Calculated properties

| formula | symmetry | system | method | electron affinity [eV] |
|---|---|---|---|---|
| SiN2 | Pa-3 | (001) surface, 8.9 Å film | WC | 2.56 |